Computed values

HfCl4 adsorbed on the clean MgO(100) surface, adsorbed as the whole molecule, 0.71 per square nanometre by r2SCAN+rVV10 (remark: a bond of the surface opens) -> shortest bond from adsorbate Cl to surface Mg 2.73 Å, shortest bond from adsorbate Hf to surface O 1.92 Å, largest change in Hf-Cl bond length on adsorption 0.122 Å